As16 Be7 Ge8 Os1 [P1]
functional: r2SCAN
average volume per atom: 20 Å³/atom

Cd2 Ge2 P3 Sb1 [C2], (11-1) facet
functional: r2SCAN+rVV10
E_surf: 0.7 J m⁻²

Ir3 Ni1 Y2 [R-3m], (10-17) facet, no spin
functional: r2SCAN
electron work function: 3.4 eV

K3 O6 Te2 Tl1 [P-3], (0001) facet
functional: r2SCAN
E_surf: 0.2 J m⁻²